crystal & symmetry & case & experiment & functional & remark & surface energy [J/m²] \\
\hline
B27 TiSi & - & (0 1 0) slab, 7.3 Å film & - & DFT (PBE) & - & 1.91 \\
thortveitite-type Mg2As2O7 & C2/m & (110) surface, 15.5 Å film & - & PBE+D3(BJ) & doubtful: it includes the strain energy of another functional's geometry & 0.77 \\
vacancy-ordered double perovskite Cs2SnBr6 & Fm-3m, No. 225 & (1 1 1) slab, 6.2 Å film & - & DFT (PBEsol) & - & 0.07 \\
RuNiGeSi & P2_1, No. 4 & (0 0 1) slab, 9.4 Å film & - & PET-OMat-S (machine-learned potential) & - & 1.50 \\
BaSi2 & P6/mmm, No. 191 & (11-20) slab, 10.3 Å film & - & PBE+D3 & doubtful: it includes the strain energy of another functional's geometry & 0.44 \\
D019 Zr3Al & - & (0001) slab, 10.0 Å film & - & AM05 & - & 1.96 \\
BaN2 & C2/c, No. 15 & (0 1 0) slab, 8.7 Å film & - & DFT (PBEsol) & - & 0.66 \\
B1 InP & - & (1 1 0) slab, 3.9 Å film & InP (F-43m): surface energy 0.86 J/m² (single crystal, (110) face, indentation bend fracture) & DFT (PBE) & - & 0.45 \\